Crystal	Symmetry	System	Method	Result
β-manganese(IV) oxide	-	(110) face, on: cation	r2SCAN+U	ΔE_ads(NH3) at a metal/metalloid cation site -1.72 eV
Ta3Si2B4	Immm	-	DFT (r2SCAN)	V/N 10.8 A^3/atom
Pt8Te7	R3m, No. 160	-	r2SCAN+rVV10	V/N 23.8 A^3/atom
Sc2Mo3O12	R-3c	-	derived from the study of a defect (r2SCAN, against HSE06's band edges), and from the study of self-trapping (r2SCAN, with the carrier's self-interaction removed)	energy to replace an electron hole with H⁺ -1.69 eV
RaTiN2	P4/nmm, No. 129	-	r2SCAN+rVV10	crystal density 7.52 g/cm³; decomposition energy (negative if stable) -100 meV/atom; cohesive energy E_c 5.50 eV/atom
Tb7BiO12	Pcca	-	hybrid DFT (HSE06)	V/N 15.4 A^3/atom
Ti8Co17Al7	Fm-3m	-	DFT (r2SCAN)	bulk modulus B_0 182 GPa
Lu2HfO4Se	R-3m, No. 166	-	DFT (r2SCAN)	V/N 14.1 A^3/atom
NaCl-type silver monoiodide	-	(331) face	r2SCAN+rVV10	surface energy σ 0.28 J/m^2
B2AsP	P3m1	-	r2SCAN+rVV10	crystal density 4.20 g/cm³; decomposition energy (negative if stable) 41 meV/atom; cohesive energy E_c 5.06 eV/atom
(NO2)8(PBrF5)(PF6)7	Amm2, No. 38	-	HSE06+D3	V/N 13.1 A^3/atom
TlRhO2(OH)2	Pc, No. 7	-	r2SCAN+rVV10	formation energy per atom -0.97 eV/atom